Calculated properties

Within DFT (r2SCAN), GeLu2Rh3 [R-3m] is found to have a heat of formation of -0.95 eV atom⁻¹.

Within DFT (r2SCAN), MnPt7Rh16 [Cm] is found to have a heat of formation of -0.07 eV atom⁻¹.

Ca18Ga17AlSe18S27 [P3m1] was studied in vdW-DF-cx, where its heat of formation equals -1.34 eV atom⁻¹.

Within DFT (r2SCAN), LaAlTeO6 [P-31c] is found to have a heat of formation of -2.59 eV atom⁻¹.